DFT results

Crystal  Symmetry  System  Theory  Remark  Enthalpy of formation [eV/atom]
In2TiSe3  P21/m, monoclinic  -  rev-vdW-DF2  -  -0.7
V3Pd7  C2/m, monoclinic  ferromagnetic configuration  r²SCAN  -  -0.3
Ti2As  Pnma, orthorhombic  -  r²SCAN+rVV10  doubtful: it includes the strain energy of another functional's geometry  -1.0
Mo3Se2Te4  P3m1, trigonal  -  MS0  doubtful: it includes the strain energy of another functional's geometry  -0.4
Zr3MoSe6  R-3, rhombohedral  -  PBEsol  -  -1.2
RbMnGeO4  Pna21, orthorhombic  -  PBE+U  -  -2.0
HfSiSe  P4/nmm  -  PBEsol  -  -1.1
BaMgYTaO6  F-43m  -  SevenNet-l3i5 (machine-learned potential)  -  -2.9
BaPbAs  P21/m, monoclinic  -  PBEsol  doubtful: it relaxed to a cell whose proportions differ from the given one's by over 8%  -0.6
Sc3CoPb3Ge2  P-62m, hexagonal  -  PBEsol  -  -0.3
HgGa4As4S  R3m, rhombohedral  -  PET-OMat-S (machine-learned potential)  -  -0.3
Ti2NbMoSe8  Cm, monoclinic  -  r²SCAN+rVV10  doubtful: it includes the strain energy of another functional's geometry  -1.0